DFT results

Q: What does MS2 give for Zr$_2$SnSSe$_5$ (P3m1) (remark: doubtful: it includes the strain energy of another functional's geometry)?
A: The formation energy from the elements is -1.14 eV atom⁻¹.